Ni/Cu(100) (single adatom, 3% biaxial compression) was studied in r2SCAN+rVV10, where its distance to the nearest Cu atom (at the easiest hop's saddle) equals 2.28 Å, its height above the clean surface's outermost atom (at the easiest hop's saddle) equals 1.84 Å, its Bader charge (at the easiest hop's saddle) equals 0.08 e and its magnitude of its Hirshfeld spin moment (at the easiest hop's saddle) equals 1.10 μB.